First-principles data

1. Bi1 Cu4 Pd1 [F-43m, #216]: HSE calculated energy gap 0.0 eV
2. Cd1 Hf1 N2 [R-3m, #166], +1.6% biaxial strain in the (0001) plane: WC volume 13 Å³ per atom
3. Ba2 Br3 H3 O3 Sr1 [R3, #146], +2% uniaxial strain along [11-20], other dimensions held: HSE calculated minimum direct band gap 5.436 eV
4. Be2 Ge1 P4 Sn1 [I-4, #82], -0.5% biaxial strain in the (001) plane: GGA-PBEsol (remark: without LO-TO splitting) highest Γ-point phonon frequency 622 1/cm
5. Ba2 O6 Pb1 Zr1 [Fm-3m, #225], +1% uniaxial strain along [111]: HSE calculated minimum direct band gap 3.838 eV
6. Ag1 Au1 Sc1 [I4mm, #107]: GGA-PBEsol orientation-averaged ρλ product 16.12 10⁻¹⁶ Ω m², resistivity–mean free path product in the basal plane 15.62 10⁻¹⁶ Ω m², ρλ figure of merit for c-axis transport 17.22 10⁻¹⁶ Ω m², polycrystalline Poisson's ratio ν (Hill average) 0.324
7. Ga2 Te5 [I4/m, #87], +2.4% biaxial strain in the (001) plane, other dimensions held: PET-MAD-S 1.6 (machine-learned potential) E_strain 4.064 meV/atom, average of the two in-plane principal stresses (tension taken as positive) 0.765 GPa
8. Ge1 Ni4 Si1 [P4/mmm, #123]: LDA calculated energy gap 0.0 eV
9. anatase-type ZrO2, -1.2% biaxial strain in the (110) plane: MS-B86bl calculated energy gap 4.2 eV [observed: ZrO2 (phase not stated): band gap 5.8 eV (gate oxide)]
10. Hg1 Mg1 S2 [P-4m2, #115]: PET-OMAD-S (machine-learned potential) second-order elastic constant C44 23.93 GPa, polycrystalline Poisson's ratio ν (Hill average) 0.371, polycrystalline longitudinal sound velocity 3.946 km/s, aggregate shear-wave velocity VS 1.786 km/s, Debye temperature from elastic constants 208.4 K
11. Hf1 Re1 Se2 Te2 [P-6m2, #187]: BEEF-vdW lowest q = 0 optical phonon frequency ν_opt (minus sign if imaginary) 12.00 1/cm
12. KCdSbCl6 [P312]: GGA-PBEsol volume 31 Å³ per atom